Computed values

Calculations on BeZnSe<sub>2</sub> (space group P-4m2, #115) with MACE-MPA-0 (machine-learned potential) yield an energy of mixing from ZnSe and BeSe in the F-43m structure of 26.36 meV/atom.